{"formula": "TiSnS4", "sg": "Imma", "xc": "PET-OMAD-S (machine-learned potential)", "remark": "without LO-TO splitting", "highest zone-center phonon frequency [cm-1]": 348}
{"formula": "Ti3Pb", "case": "film, in (0001) orientation,, ≈10 Å thick, Pb → Sn substitution at the outermost Pb sites", "xc": "DFT-PBEsol", "net magnetic moment [μB/atom]": 0.23}